First-principles data

initially bare Pt(111), after adsorbing 5.0 Br per nm², 0.80 nm² cell by r2SCAN+rVV10 (remark: from a provisional projection; r2SCAN+rVV10's magnetism here may be an artefact) => ⟨ICOHP⟩ of Br–Pt bonds, added Br bound to 2 Pt -1.91 eV, avg. Br-Pt bond order from ICOBI, added Br on 2 Pt 0.32
CH$_{3}$CHC on the mixed aluminum/scandium-terminated Al$_{3}$Sc (111) surface by rev-vdW-DF2 (remark: this method missed its lab check) => formation energy w.r.t. CH$_{4}$(g) + H$_{2}$(g) 2.68 eV
gas-phase DEA reaction S$_{2}$F$_{2}$ + e⁻ → SSF + F⁻, parent molecule: disulfur difluoride by r2SCAN-D4//ωB97X-D3(BJ) (remark: not checked against measurements) => thermochemical onset at 0 K -0.14 eV
bare Mo(110), reaction MoO2(acac)2 → MoO(acac)2* + O* (MoO2(acac)2 = bis(acetylacetonato)dioxomolybdenum), 1.54 nm² cell by optB88-vdW//r2SCAN+rVV10 (remark: not checked against measurements; a structure isn't fully relaxed; other bonds change too) => ΔE, separated reactants → adsorbed products, annealed surface -6.54 eV
Ru_6 cluster on monolayer WS$_{2}$, most stable isomer lying flat on the surface by r2SCAN+rVV10 (remark: the flat form isn't level) => smallest Ru-Ru separation within the cluster 2.46 Å, minimum distance to surface S atoms 2.16 Å, Bader charge transfer from the cluster to the support (positive when the cluster loses electrons) 1.05 e, net Hirshfeld spin moment of the cluster 1.6 Bohr magnetons, adhesion energy relative to the free cluster frozen in its supported geometry (positive = bound) 6.50 eV
HfZrO4 (space group Pc), C on O's site next to Mg on Hf's site, polar orthorhombic phase, Hf and Zr in alternate (001) planes, charge +2, at a 3-fold site of O, C1 symmetry, local vibrational mode: the 2nd highest of 3, mainly a stretch of O-C by r2SCAN => fraction of the mode's kinetic energy localized on the defect's C atom 0.65, modal KE fraction (O neighbour, 1.32 Å from defect C) 0.29, modal KE fraction (O neighbour, 1.30 Å from defect C) 0.04
low-density amorphous structure of InGaZnO$_{4}$ at 5.53 grams per cubic centimetre, O atom (neighbours Ga at 1.88 Å (which has 4 O), In at 2.04 Å (4 O), In at 2.07 Å (5 O); 2.35 Å from the defect) at an O vacancy (charge +2; the missing O was bonded to 2 In and 1 Ga; nearest metals In at 2.1 Å, In at 2.5 Å, Ga at 2.6 Å, Ga at 3.2 Å and Zn at 3.6 Å) by r2SCAN (remark: such values missed their lab check; a learned potential made the glass; includes a lasting rearrangement of the glass) => ¹⁷O quadrupole coupling C_Q (eQV_zz/h) 6.00 MHz, quadrupole asymmetry parameter η 0.81
Ag, migration of the Ni$_{Ag}$–Va$_{Ag}$ pair, path: the lowest for long-range travel by r2SCAN (remark: a rival form or path lies close; the same calculation in PBEsol missed its lab check) => ΔV$_{m}$ (> 0 if the migration barrier rises under compression) 5.3 Å3, strain derivative of the migration barrier for biaxial strain in the (111) plane (tensile positive), minimum over orientations -45 meV/%, rate of change of the diffusion barrier with equibiaxial tensile strain in the (111) plane, highest value over orientations -30 meV/%, smallest signed change in migration barrier per unit tensile strain over all orientations, uniaxial stress along [100] -46 meV/%, highest change in migration barrier per unit tensile strain over all orientations, uniaxial stress along [100] 16 meV/%